How well do first-principles methods describe LaPt3P (P4/nmm)?

Band gap: measured: 0 eV (antiperovskite-based tetragonal, a metal, no gap) | calculated: r²SCAN 0.00 eV